PBE run on Ba2TiSi2O8 (P4bm), +1.5% biaxial strain parallel to (001) finished: energy relative to the unstrained cell = 4.384 meV/atom, mean in-plane stress, positive in tension = 3.237 GPa
GFN1-xTB (tight binding) run on indium gallium arsenide InGa2As3 (I-4m2), +1.2% biaxial strain parallel to (001) finished: energy relative to the unstrained cell = 1.585 meV/atom, mean in-plane stress, positive in tension = 0.843 GPa
PBE run on Ta3NbO10 (Pm), -2.4% biaxial strain in the (010) plane finished: energy relative to the unstrained cell = 30.52 meV/atom, mean in-plane stress, positive in tension = -14.95 GPa
SevenNet-l3i5 (machine-learned potential) run on HfZrO4 (Cmmm), -1% biaxial strain in the (001) plane finished: energy relative to the unstrained cell = 2.665 meV/atom, mean in-plane stress, positive in tension = -3.304 GPa
EAM (force field) run on L10 NiFe (P4/mmm), +1% uniaxial strain along [100], other dimensions held finished: energy relative to the unstrained cell = 1.629 meV/atom, uniaxial stress, positive in tension = 4.956 GPa
RPBE+D3 run on ordered In0.5Ga0.5Se0.5Te0.5 (R3m), +1.2% biaxial strain parallel to (0001) finished: energy relative to the unstrained cell = 1.903 meV/atom, mean in-plane stress, positive in tension = 0.879 GPa
SevenNet-l3i5 (machine-learned potential) run on CuAu-ordered Ga0.5Al0.5N (P-4m2), (110)-plane biaxial strain: -1.5%, cell clamped out of plane finished: energy relative to the unstrained cell = 6.376 meV/atom, mean in-plane stress, positive in tension = -6.302 GPa
PET-OMAD-S (machine-learned potential) run on zirconium molybdenum oxide ZrMoO4 (P21), +1.5% [001] uniaxial strain finished: energy relative to the unstrained cell = 1.304 meV/atom, uniaxial stress, positive in tension = 2.733 GPa
rigid-ion Morse (force field) run on perovskite magnesium metagermanate, +1% biaxial strain parallel to (001) finished: energy relative to the unstrained cell = 2.551 meV/atom, mean in-plane stress, positive in tension = 4.276 GPa
rSCAN run on ordered Si0.5Ge0.5 (Pmma), (010)-plane biaxial strain: -3%, cell clamped out of plane finished: energy relative to the unstrained cell = 27.82 meV/atom, mean in-plane stress, positive in tension = -7.348 GPa
Stillinger-Weber (force field) run on ordered HgSe0.25Te0.5S0.25 (Aem2), -1.5% biaxial strain parallel to (001) finished: energy relative to the unstrained cell = 2.404 meV/atom, mean in-plane stress, positive in tension = -0.854 GPa
PET-MAD-S 1.6 (machine-learned potential) run on B2 CoGa, -3% biaxial strain parallel to (001) finished: energy relative to the unstrained cell = 12.24 meV/atom, mean in-plane stress, positive in tension = -4.562 GPa
TPSS run on yttrium scandium nitride YSc6N7 (C2/m), +2% biaxial strain parallel to (010) finished: energy relative to the unstrained cell = 11.77 meV/atom, mean in-plane stress, positive in tension = 8.511 GPa
MACE-MPA-0+D3(BJ) (machine-learned potential) run on CsBSe3 (P21/c), -3% strain along the [010] axis, no transverse cell relaxation finished: energy relative to the unstrained cell = 2.517 meV/atom, uniaxial stress, positive in tension = -1.025 GPa
LDA run on gold dioxide (AuO2) (Cmcm), +3% biaxial strain parallel to (001) (remark: doubtful: it relaxed to a cell whose proportions differ from the given one's by over 8%) finished: energy relative to the unstrained cell = 16.82 meV/atom, mean in-plane stress, positive in tension = 7.263 GPa
PBEsol run on lead tin telluride PbSn4Te5 (I4/mmm), +1% biaxial strain parallel to (100) finished: energy relative to the unstrained cell = 1.779 meV/atom, mean in-plane stress, positive in tension = 0.894 GPa
PBE run on ordered Sn0.375Si0.125Ge0.5 (Cm), (001)-plane biaxial strain: +1%, cell clamped out of plane finished: energy relative to the unstrained cell = 1.792 meV/atom, mean in-plane stress, positive in tension = 1.118 GPa
BKS (force field) run on stishovite (silica) (P42/mnm), -2.4% [110] uniaxial strain finished: energy relative to the unstrained cell = 9.260 meV/atom, uniaxial stress, positive in tension = -16.64 GPa
PBEsol run on Pt2GaBi (Pmmn), -3% biaxial strain in the (001) plane (remark: doubtful) finished: energy relative to the unstrained cell = 17.15 meV/atom
PBEsol run on LuAgZnP2 (P3m1), +2% uniaxial strain along [0001] finished: energy relative to the unstrained cell = 2.577 meV/atom, uniaxial stress, positive in tension = 2.315 GPa
PET-OMAD-S (machine-learned potential) run on Ge3Si (P-6m2), +1% uniaxial strain along [0001] finished: energy relative to the unstrained cell = 0.990 meV/atom, uniaxial stress, positive in tension = 1.385 GPa
PET-MAD-S 1.6 (machine-learned potential) run on silver antimonide Ag3Sb (P-6m2), -2% biaxial strain parallel to (0001) finished: energy relative to the unstrained cell = 6.248 meV/atom, mean in-plane stress, positive in tension = -2.626 GPa
PBE run on delta-WN (P-6m2), +3.6% uniaxial strain along [1-100], other dimensions held (remark: doubtful) finished: energy relative to the unstrained cell = 24.65 meV/atom
MACE-MPA-0 (machine-learned potential) run on PbBiFeTiO6 (Imm2), -1% biaxial strain in the (100) plane finished: energy relative to the unstrained cell = 1.513 meV/atom, mean in-plane stress, positive in tension = -1.705 GPa
EAM (force field) run on Fe-Ni compound Fe3Ni2 (Fmmm), (001)-plane biaxial strain: +1%, cell clamped out of plane finished: energy relative to the unstrained cell = 3.090 meV/atom, mean in-plane stress, positive in tension = 4.301 GPa
GFN1-xTB (tight binding) run on cobalt nickel silicide CoNiSi4 (R-3m), +1.5% strain along the [0001] axis, no transverse cell relaxation finished: energy relative to the unstrained cell = 1.829 meV/atom, uniaxial stress, positive in tension = 2.462 GPa
PBE+D3(BJ) run on 1T-tin diselenide (P-3m1), +1.5% biaxial strain parallel to (0001) finished: energy relative to the unstrained cell = 3.747 meV/atom, mean in-plane stress, positive in tension = 1.523 GPa
PET-OMat-S+D3(BJ) (machine-learned potential) run on ordered Ge0.25Si0.75C (P3m1), +1.5% strain along the [0001] axis, no transverse cell relaxation finished: energy relative to the unstrained cell = 3.666 meV/atom, uniaxial stress, positive in tension = 7.374 GPa
PBE run on tungsten molybdenum rhenium sulfide WMo2Re2S10, 2D sheet, in-plane εxx = εyy = +1.2% finished: energy relative to the unstrained cell = 3.880 meV/atom, mean in-plane stress, positive in tension = 1.726 N/m
PET-MAD-S 1.6+D3(BJ) (machine-learned potential) run on HfSn3Se6S2, 2D sheet, in-plane εxx = εyy = +1.5% finished: energy relative to the unstrained cell = 4.677 meV/atom, mean in-plane stress, positive in tension = 1.183 N/m
PBEsol run on AgIn (P-6m2), +1% biaxial strain in the (11-20) plane (remark: doubtful) finished: energy relative to the unstrained cell = 0.702 meV/atom
MACE-MPA-0 (machine-learned potential) run on yttrium scandium indium nitride YSc2In2N5 (R-3m), +0.5% biaxial strain parallel to (11-20) finished: energy relative to the unstrained cell = 0.621 meV/atom, mean in-plane stress, positive in tension = 1.547 GPa